An In atom (bonded to 5 O; 3.95 Å from the defect) at an O vacancy holding one H (charge -1; as H on metal; the missing O was bonded to 1 In, 1 Ga and 1 Zn; nearest metals Zn at 2.0 Å, In at 2.1 Å, Ga at 2.2 Å, Ga at 2.6 Å and Ga at 2.9 Å) in non-crystalline InGaZnO4 was studied in LAK on r2SCAN geometries (remark: such values missed their lab check, which had only other elements; a learned potential made the glass; it may ionize in a larger cell; metals trap two of the electrons, and in HSE06 such forms are almost never as stable as charge +1), where its QCC C_Q for In-115 equals -171 MHz.